Computed values

| Crystal | Symmetry | Theory | Remark | Energy of mixing from Nb2Te3 and Nb2S3 in the C2/m structure [meV/atom] |
|---|---|---|---|---|
| Nb2S2Te | Cm | SCAN+rVV10 | doubtful: it includes the strain energy of another functional's geometry | 54.17 |